Calculated properties

amorphous SiO2 with 4.1 OH per nm², etch step (*O)3Si(OH) + HF(g) → (*O)3SiF + H2O(g) (HF replacing OH), at a site where one Si atom starts bonded to O at 1.60, O at 1.63, O at 1.64, O at 1.64 Å, 1.45 nm² cell | ωB97M-V//r2SCAN+rVV10 (remark: not checked against measurements; one patch of a glass that a learned potential made; one site of one small amorphous model; the surface is metastable, as it has a lower form) | E_ads of the reactant prior to reaction (more negative = stronger binding) -0.59 eV